We ran RPBE//rev-vdW-DF2 on SiH₄* + Cl* → SiH₃* + HCl* on δ-Ni₂Si(100) (Ni termination, b < a < c) (remark: not checked against measurements) and found that its energy change of the surface reaction, each species adsorbed on its own is 0.56 eV. We ran transition-state theory on r2SCAN+rVV10 on one Cu adatom on strained Mo(110) (ε_xx = ε_yy = +1.5%) (remark: not checked against measurements) and found that its k_hop per path along the easiest direction (T = 25 °C) is 2.5e+07 s⁻¹, its k_hop per path along the easiest direction (T = 100 °C) is 2.1e+08 s⁻¹, its k_hop per path along the easiest direction (T = 250 °C) is 2.4e+09 s⁻¹ and its k_hop per path along the easiest direction (T = 400 °C) is 9.4e+09 s⁻¹. We ran r2SCAN+rVV10 on the etch step (*O)(*Si)(*SiH)SiH + HCl(g) → (*O)(*Si)SiHCl + *SiH2 (HCl breaking the Si-Si dimer bond; O inserted in one of its back bonds) on Si(100)-(2×1) surface with every surface dimer terminated by one H per atom (1.18 nm² cell) and found that its silicon-chlorine distance in the transition-state geometry, for the bond that forms is 2.96 Å, its silicon-hydrogen distance in the transition-state geometry, for the bond that forms is 1.75 Å, its Cl-H separation at the saddle point (bond broken in the reaction) is 1.80 Å, its Si-Si distance at the transition state, a bond that the reaction breaks is 2.90 Å and its lower bound on the imaginary frequency of the transition state is 756 cm^-1. We ran rev-vdW-DF2//r2SCAN+rVV10 on H2O adsorbed on a full inhibitor layer of benzenethiol (bound by PhSH + OH* → C6H5S* + H2O; 4.2 per nm²) on amorphous HfO₂ with 6.7×10¹⁴ OH/cm² (1.19 nm² cell) (remark: r2SCAN+rVV10 missed its lab check on layers' densities and losses; one patch of a glass that a learned potential made) and found that its adsorption energy for molecular (undissociated) adsorption, negative if favorable is -0.97 eV. When the gas-phase reaction HfCp2Cl2 + SiH3OH → Hf(OSiH3)Cp2Cl + HCl (second reactant: a molecular model of a lone silanol, in its smallest model; surface modeled: silica) is calculated with ωB97X-D3(BJ), the entropy of activation at 298 K with respect to the free reactants (singlet channel, 1 bar standard state) is -177.3 J/(mol K) and the zero-point energy correction to the activation enthalpy from separated reactants (singlet pathway) is -3.3 kJ/mol. When Al(CH₂CHCH₂)I₂* on Al/Ni-terminated NiAl(110) is calculated with detailed balance with unit sticking on optB88-vdW//rev-vdW-DF2 (remark: the same calculation in rev-vdW-DF2 missed its lab check on binding energies; a bond is so stretched that an adsorbate may be little more than its pieces; some starts fell apart, so it may be short-lived), the log10 k_des(200 °C) in s⁻¹ is -5.2, the log10 k_des(300 °C) in s⁻¹ is -1.1 and the log10 k_des(400 °C) in s⁻¹ is 1.7. When clean α-Al₂O₃(11̄02) with an adsorbed H atom (coverage 0.82 per nm²) is calculated with ωB97M-V//r2SCAN+rVV10 (remark: not checked against measurements), the E_ads (negative for stable adsorption) is -0.53 eV and the E_ads (vs. ½ H₂) is 1.82 eV. We ran dielectric-dependent range-separated hybrid r2SCAN on CH₃ on the nitrogen site in freestanding monolayer h-BN (remark: the same atoms are lower as another defect; one charge is never the lowest in HSE06 (negative U); the conduction band edge is a weakly bound state; such values missed their lab check) and found that its donor level (+/0) below E_c is 7.43 eV and its acceptor level (0/-) below E_c is -0.01 eV. We ran rev-vdW-DF2 on the elementary step COOH* → CO* + OH* on the Ru/Si-terminated (110) surface of RuSi in the CsCl structure type (remark: this method missed its lab check) and found that its activation barrier relative to the adsorbed reactant is 0.35 eV. When an isolated neutral H–Te atom pair (lowest electronic state found) is calculated with scalar-relativistic r2SCAN, the E(next) − E(lowest) for the electron configurations found at R = 0.25 Å is 0.79 eV and the E(next) − E(lowest) for the electron configurations found at R = 0.3 Å is 0.99 eV. When an In atom (with a share of the trapped electrons; neighbours O at 2.11, 2.20, 2.28 and 2.28 Å; nearest metal In at 2.91 Å; 2.24 Å from the defect) at an O vacancy (charge 0; the missing O was bonded to 4 In; nearest metals In at 1.9 Å, In at 2.2 Å, In at 2.6 Å, In at 2.7 Å and Zn at 3.2 Å) in amorphous 2:1:1 indium-gallium-zinc oxide is calculated with r2SCAN (remark: a learned potential made the glass), the defect-induced increase in the s-electron population of the atom's sphere is 0.14. We ran r2SCAN molecular dynamics on the recoil ejection of F from the surface of Si0.5Ge0.5(100)-(2×1), with one H on each dimer atom, then modified (H replaced by F: 0.8 per nm²) (kick along the outward normal to the F atom, which has 1 F-Si bond to the surface and lies 0.06 Å below the highest atom, 1.22 nm² cell at 0 K, one trajectory after a recoil of 6.773 eV) and found that its peak magnitude of the restoring force acting on the F recoil is 3.82 eV/Å, its outward z-displacement of F at max. force is 0.53 Å, its trajectory angle to the surface normal upon detachment of the fluorine is 16 °, its E_∥ of F as it clears the surface is 0.07 eV, its slab kinetic energy at the moment of F escape is 0.26 eV and its largest slab-atom displacement at the moment the ejected F comes clear is 0.47 Å. We ran spin-polarized r2SCAN+rVV10 on geometries relaxed without spin on a tetragonal P4mm PbTiO₃(001) slab between two Ir-terminated IrAl(001) contacts held at the same potential (16 cation planes thick, ending in TiO2 below and PbO above, CsCl-type IrAl strained to fit the film, abrupt single-domain model, at the top electrode) (remark: the same calculation in r2SCAN+rVV10 missed its lab check; the electrode is strained by up to 8.3%; carriers spilled into the film in r2SCAN+rVV10, so barriers and fields reflect a pinned band edge, not the interface; includes any change in the interface's bonding) and found that its Φ_n(P away from electrode) − Φ_n(P toward electrode) is -0.09 eV. We ran HSE06 on r2SCAN+rVV10 geometries on oxygen-deficient tetragonal Hf₀.₅Zr₀.₅O₂ (P42/nmc), 3.12% of O sites vacant with no charge compensation (stress-free, one quasi-random Hf16Zr16O62 cell) (remark: not checked against measurements) and found that its calculated bandgap energy (counting any defect levels) is 1.93 eV. We ran HSE06 on r2SCAN geometries on a Ga atom (bonded to 4 O; 3.51 Å from the defect) at interstitial H (charge -1; as a hydroxyl; nearest metals Ga at 2.4 Å, In at 2.5 Å, Zn at 2.6 Å, In at 2.6 Å and Ga at 3.5 Å) in melt-quenched amorphous InGaZnO₄ (quench rate 3 K/ps) (remark: such values missed their lab check; a learned potential made the glass; metals trap two of the electrons, and in HSE06 such forms are almost never as stable as charge +1; includes a lasting rearrangement of the glass) and found that its ⁷¹Ga quadrupolar coupling constant C_Q is -16.1 MHz. We ran r2SCAN on Ag at an interstitial site (Agᵢ) in 4H-SiC (P6₃mc, hexagonal) (net spin 0 μB at charge +1 and 1 μB at charge 0) (remark: one charge is never the lowest (negative U); one vibration describes it poorly; such values missed their lab check) and found that its S (q = +1, from the q = 0 geometry) is 27, its effective phonon energy ħΩ in charge state +1, along the +1/0 configuration coordinate is 26 meV, its effective phonon energy ħΩ in charge state 0, along the +1/0 configuration coordinate is 21 meV and its spectral width of the emission at T = 0 K (h⁺ capture, initial q = 0) is 0.28 eV. We ran transition-state theory on optB88-vdW//r2SCAN+rVV10 on (cyclopentadienyl)tris(dimethylamido)hafnium adsorbed on a full inhibitor layer of pyridine (bound by pyridine → pyridine*; 2.5 per nm²) on bare (0001) face of ruthenium (1.57 nm² cell) (remark: not checked against measurements; with estimated vibrations) and found that its E_a(molecular desorption, 250 °C) in the Arrhenius rate law is 0.96 eV, its common logarithm of k_des in s⁻¹ for the molecularly adsorbed species leaving intact at 150 °C is 7.6, its common logarithm of k_des in s⁻¹ for the molecularly adsorbed species leaving intact at 250 °C is 9.8 and its common logarithm of k_des in s⁻¹ for the molecularly adsorbed species leaving intact at 350 °C is 11.3. We ran PBEsol on r2SCAN+rVV10 geometries on the Y-for-Hf substitution at a (011)-plane 90° domain wall with head-to-tail polarization in the Pca2_1 phase of HfO₂ (a twin that exchanges b and c, by the operation (a,c,b), charge -1, defect at (0.5, 0.5, 0) of the non-polar parent's cell, one defect per 74 Å² of wall) (remark: not checked against measurements; the periodic cell distorts the wall's potential step; the wall slides freely from some places; uncorrected for its images' field, which can attract the wall) and found that its defect binding energy at the domain wall, where positive values favor binding is 0.088 eV. When gaseous Ti(NMe2)2(OH)⁻ (singlet, anion of: bis(dimethylamido)(hydroxo)titanium) is calculated with PBE0-D3(BJ)//ωB97X-D3(BJ) (remark: a ground state's spin is unsure), the triplet energy relative to the singlet (without ZPE) is -0.10 eV. When a Ga atom (bonded to 5 O; 3.28 Å from the defect) at an O vacancy (charge +2; the missing O was bonded to 1 In and 2 Ga; nearest metals Ga at 2.6 Å, In at 2.7 Å, Ga at 2.8 Å, Zn at 3.3 Å and Ga at 3.3 Å) in amorphous 2:1:2 indium-gallium-zinc oxide is calculated with LAK on r2SCAN geometries (remark: such values missed their lab check; a learned potential made the glass), the ⁷¹Ga quadrupolar coupling constant C_Q is 14.7 MHz. We ran PBE0-D3(BJ)//ωB97X-D3(BJ) on the gas-phase dissociative ionization e⁻ + Si(SiMe3)F2 → SiF2⁺ + SiMe3 + 2 e⁻ (remark: not checked against measurements) and found that its thermodynamic energy threshold E_thr at 0 K is 12.17 eV. We ran LAK on r2SCAN geometries on an In atom (neighbours O at 2.06, 2.10, 2.13, 2.14 and 2.36 Å; nearest metal In at 3.35 Å; 5.59 Å from the defect) at an O vacancy holding one H (charge 0; as H on metal; the missing O was bonded to 1 In, 1 Ga and 1 Zn; nearest metals Ga at 1.9 Å, In at 2.0 Å, Zn at 2.3 Å, In at 2.8 Å and Ga at 3.0 Å) in amorphous 3:2:1 indium-gallium-zinc oxide (remark: not checked against measurements; a learned potential made the glass; it may ionize in a larger cell; the isotropic part lacks core polarization; this form is never the stable one in HSE06) and found that its Fermi contact term for ¹¹⁵In is 86.0 MHz, its ¹¹⁵In hyperfine interaction along the principal axis of weakest coupling is 85.0 MHz, its principal hyperfine parameter A_ii of ¹¹⁵In (second largest in magnitude) is 85.0 MHz and its principal hyperfine parameter A_ii of ¹¹⁵In (largest in magnitude) is 89.0 MHz. When the reaction NH2* + aniline → NHPh* + NH3 (surface group's replacement) on α-cristobalite SiO2(101) with 4.9 NH2 per nm² (1.63 nm² cell) is calculated with transition-state theory on HSE06-D3(BJ)//r2SCAN+rVV10 (remark: not checked against measurements; the surface is metastable, as it has a lower form), the lg(k/s⁻¹) for passage over the barrier from the adsorbed state at 100 °C is -7.9, the lg(k/s⁻¹) for passage over the barrier from the adsorbed state at 200 °C is -3.6, the lg(k/s⁻¹) for passage over the barrier from the adsorbed state at 300 °C is -0.8 and the lg(k/s⁻¹) for passage over the barrier from the adsorbed state at 400 °C is 1.1. When polar orthorhombic (Pca21) ZrO2 with Sc on 3.12% of the cation sites and V on 3.12% of the cation sites (stress-free, one quasi-random Zr30ScVO64 cell) is calculated with PBEsol, the average clamped static dielectric constant is 29.6, the ε_a at fixed strain (static, long axis) is 26.5, the static dielectric constant along b at fixed strain is 31.3 and the static dielectric constant parallel to the polarization axis c at constant strain is 31.2.